With r²SCAN, we obtain for NbMo2Al (Ama2) a calculated energy gap of 0.00 eV.

Calculations on AcAs (Fm3̄m) with HSEsol yield a calculated energy gap of 0.32 eV.

Calculations on wurtzite-stannite Cu₂CdSiS₄ with r²SCAN yield a calculated energy gap of 1.44 eV. Measurements on it find a band gap of 2.45 eV (orthorhombic).

Calculations on Rb₂₀Ge₅O₄ (I222) with r²SCAN yield a calculated energy gap of 0.00 eV.

With HSE06, we obtain for Zn₄GeAs₂S₃ (I4̄m2) a calculated energy gap of 1.28 eV.

With HSE06, we obtain for (NO)(AsF₆) (I2₁3) a calculated energy gap of 5.08 eV.

With DD-RSH-CAM with spin-orbit coupling, we obtain for BaCa₂O₃ (P3̄m1) a calculated energy gap of 5.21 eV.

With HSE06, we obtain for Al2Ge7Se (I-4m2) a calculated energy gap of 0.39 eV.

Calculations on LaSbSiO₆ (P312) with DD-r2SCANH with spin-orbit coupling yield a calculated energy gap of 7.22 eV.

With r²SCAN, we obtain for CoNi₇B₈ (Cmm2) a calculated energy gap of 0.00 eV.

Calculations on KNbTe₂ (P2₁/m) with HSE06 yield a calculated energy gap of 0.00 eV.

Calculations on B₂O₃ (I2₁3) with HSE06 yield a calculated energy gap of 8.50 eV. In experiments on B2O3 (α, hexagonal, P3121), the band gap is 9.0 eV.

With HSE06, we obtain for Se₅S (C2) a calculated energy gap of 2.10 eV.

Calculations on Y₄PtS₂ (Cmcm) with r2SCAN+rVV10 yield a calculated energy gap of 0.00 eV.

Calculations on AlAsTe (Pnma) with HSE06 yield a calculated energy gap of 1.17 eV.

With HSE06+D3, we obtain for Bi2S3 (R-3m) a calculated energy gap of 1.11 eV. In the lab, Bi2S3 (phase not stated) shows a band gap of 1.3 eV (direct, approximate).